{"formula": "Sc3Hf4Zr4", "sg": "P-1", "case": "neutral Sc vacancy (next to 5 Hf, 2 Sc and 5 Zr), 44-atom cell", "xc": "DFT-PBEsol", "electronic density of states near the Fermi level (within about 0.4 eV) [states/eV per atom]": 1.349}